gaseous Cr(CO)5(NH3), name: amminepentacarbonylchromium / B2GP-PLYP-D3(BJ)//ωB97X-D3(BJ) (remark: not checked against measurements; spin-contaminated) / EA_v: -0.28 eV / adiabatic electron affinity (anion is a weakly bound complex of fragments): 0.51 eV / vertical detachment energy of the anion (weakly bound fragments): 2.06 eV
gaseous Co(acac)(CO), name: (acetylacetonato)(carbonyl)cobalt / B2GP-PLYP-D3(BJ)//ωB97X-D3(BJ) (remark: not checked against measurements; the double hybrid and the other functionals disagree) / EA_v: -0.83 eV / electron affinity (adiabatic): -0.18 eV